Simulation summary

scalar-relativistic ωB97M-V run on pair of neutral Ar and Ba atoms in vacuum, lowest electronic state found, relative to the separate atoms (remark: not checked against measurements) finished: pair interaction energy at an interatomic distance of 3.25 Å = 0.181 eV, pair interaction energy at an interatomic distance of 3.5 Å = 0.111 eV, pair interaction energy at an interatomic distance of 3.75 Å = 0.064 eV, pair interaction energy at an interatomic distance of 4 Å = 0.031 eV
r2SCAN-D4//ωB97X-D3(BJ) run on gaseous BuPO3H2, name: butylphosphonic acid (remark: not checked against measurements) finished: adiabatic ionisation energy to the rearranged cation = 8.32 eV